First-principles data

With r2SCAN, we obtain for Sb$_3$Se$_2$ (space group R$\bar{3}$m, no. 166) a ρ of 6.098 g/cc, a mean NN distance of 2.871 Å, an a of 4.102 Å, a unit-cell parameter c of 29.34 Å and an average distance from the Se site to its 6 nearest neighbors of 3.142 Å.